First-principles data

Within DFT (LDA), monoclinic TaRuO4 [P21/c] is found to have a maximum local spin moment of 0.002 Bohr magnetons. An isolated sheet of vanadium diselenide (VSe2) (biaxially strained in plane by +0.5%) was studied in DFT-HSE06 (remark: not the ground state; doubtful), where its maximum local spin moment equals 1.244 Bohr magnetons.